Calculations on the F_{O}-Ba_{Hf} associate in monoclinic HfO2 [P2_1/c] (charge 0, spin 1/2, on the O site with 3 Hf at a mean 2.08 Å, about C1 symmetry, nucleus: Hf with 7 O at 2.00 to 2.76 Å, 2.76 Å from the atom with the most spin) with HSE06 hybrid DFT (remark: this charge is never the stable one; the isotropic part lacks core polarization) yield a ¹⁷⁷Hf Fermi contact hyperfine interaction of -15.2 MHz and a ¹⁷⁷Hf dipolar HFC A_dip (A∥ = A_iso + 2A_dip) of 0.34 MHz.